Computed values

DyAl(BO3)2 in C2 / hybrid DFT (HSE06) (remark: 4f levels left out) / calculated band gap 7.0 eV
CuNi2O4 in P-1, #2 / DFT (r2SCAN) / energy of formation -1.0 eV/atom
Sr2NbN3 in Cmc2_1, #36 / DFT (r2SCAN) / energy of formation -1.3 eV/atom
K2LiVO4 in I-4, #82 / DFT (r2SCAN) / calculated least direct gap 4.42 eV
LaAuBr6 in C2, #5, ISPIN = 1 / r2SCAN+rVV10 / volume 35 Å³/atom
LiNi3FeO5 in Cm, #8 / r2SCAN+U / largest atomic moment 3.93 μB / magnetisation 0.00 T / lead of parallel spins over the best other order -109.4 meV per magnetic atom
Ni7Ga9 in P-31m, #162 / DFT-PBE / net moment 0.0 μB/atom
CaZrF6 in Cmcm, #63 / hybrid DFT (HSE06) / calculated band gap 9.2 eV
Pt3Sb in I4/mmm, #139 / DFT (r2SCAN) / shear modulus 46 GPa
Na2LiCuS2 in P-42m / hybrid DFT (HSE06) / calculated least direct gap 2.46 eV
CsSnBi in Imm2, #44 / r2SCAN+rVV10 / energy of formation -0.3 eV/atom
SrCoRhSi2 in I-4m2 / DFT (r2SCAN) / volume 17 Å³/atom